MgTaVCoIr2Sb3 in Cc
functional: r2SCAN with the gap of HSE06, with independent particles
film's extinction coefficient k at 365 nm: 2.44
film's refractive index n at 365 nm: 4.22

Al2 As1 Ge4 Y3 Zn2 in P2/m
functional: r2SCAN, with independent particles
film's extinction coefficient k at 365 nm: 2.66
film's refractive index n at 365 nm: 3.34

Hf5Ge3B in P63/mcm
functional: r2SCAN, with independent particles
film's extinction coefficient k at 365 nm: 2.66
film's refractive index n at 365 nm: 2.93

W₂AlSi₃ (tungsten aluminum silicide) in P4mm
functional: r2SCAN, with independent particles
film's extinction coefficient k at 365 nm: 1.76
film's refractive index n at 365 nm: 4.12

Hf-Zr-Os compound HfZrOs₂ in Fm3̄m
functional: r2SCAN, with independent particles
film's extinction coefficient k at 365 nm: 3.12
film's refractive index n at 365 nm: 3.60

Bi8 Cd4 Li7 Mg4 Na1 in Cm
functional: r2SCAN+rVV10 with the gap of HSE06, with independent particles
film's extinction coefficient k at 365 nm: 2.64
film's refractive index n at 365 nm: 3.83

C1 N1 Re2 W2 in P6̄m2
functional: r2SCAN, with independent particles
film's extinction coefficient k at 365 nm: 2.48
film's refractive index n at 365 nm: 4.15

Ir-Ti-Al compound Ir₂TiAl in I4/mmm
functional: r2SCAN, with independent particles
film's extinction coefficient k at 365 nm: 3.32
film's refractive index n at 365 nm: 3.59

Li₂Ti₄O₉ (lithium titanium oxide) in P3c1
functional: r2SCAN with the gap of HSE06, with independent particles
film's extinction coefficient k at 365 nm: 0.00
film's refractive index n at 365 nm: 2.51

Ge3 In1 P1 in Imm2
functional: r2SCAN with the gap of HSE06, with independent particles
film's extinction coefficient k at 365 nm: 1.66
film's refractive index n at 365 nm: 3.89

epsilon-dititanium nitride in P4₂/mnm
functional: r2SCAN, with independent particles
film's extinction coefficient k at 365 nm: 2.34
film's refractive index n at 365 nm: 2.26

VRe2B in Cmcm
functional: r2SCAN, with independent particles
film's extinction coefficient k at 365 nm: 3.32
film's refractive index n at 365 nm: 3.61